Calculations on BiAuSr₂O₆ (C2/m, monoclinic) (+1.6% biaxial strain in the (010) plane, other dimensions held) with r²SCAN yield a softest optical mode frequency at q = 0 (negative if unstable) of 73.95 cm⁻¹, an orientationally averaged electronic relative permittivity ε_r,∞ of 4.983 and a directionally averaged long-wavelength refractive index of 2.232.
With GGA-PBEsol, we obtain for Tl3H2F (I4/mmm) a softest optical mode frequency at q = 0 (negative if unstable) of -442.8 cm⁻¹.